crystal & symmetry & case & theory & result & lab value \\
\hline
Be7PbS5Se3 & P3m1 & - & DFT (PBEsol) & energy of formation -0.83 eV/atom & - \\
Y6C3Se2S & C2/m & at 1.5 GPa & HSE06 hybrid DFT & lowest optical phonon at the zone centre (negative if imaginary) 126.0 cm⁻¹ & - \\
copper tantalum nitride & I41/amd & - & TM & energy of formation -0.48 eV/atom & - \\
cubic barium stannate & - & - & DFT (PBEsol) & bulk modulus 151 GPa & bulk modulus = 145.87 GPa (cubic, ceramic, 298 K, about 95% dense, derived from measured E and G) \\